Computed values

According to ωB97X-D3(BJ), the gas-phase insertion TiI4 + GeH2 → Ti(GeH2I)I3 (remark: a species has a lower, rearranged form) has a r(Ti···I) in the product (cleaved bond) of 3.95 Å, a Ti–I Mayer bond order in the product (broken bond) of 0.08, a r_Ti–Ge (new bond, product geometry) of 2.52 Å, a Mayer's bond order for the new titanium-germanium bond in the reaction product of 0.91, a r_Ge–I (new bond, product geometry) of 2.50 Å and a Mayer's bond order for the new germanium-iodine bond in the reaction product of 1.02.

According to ωB97X-D3(BJ), gas-phase ligand exchange between TiI₄ and Ga(CH₃)₃ to form Ti(CH₃)I₃ and Ga(CH₃)₂I has a length of the reacting Ti–I bond in the first reactant of 2.49 Å, a MBO of the reacting Ti–I bond in reactant 1 of 1.33, a Hirshfeld partial charge on the Ti atom of the first reactant of 0.17 e, a R_Ga–C (reacting bond in reactant 2) of 1.97 Å, a MBO of the reacting Ga–C bond in reactant 2 of 1.03 and a charge on the gallium centre in the second reactant by Hirshfeld partitioning of 0.52 e.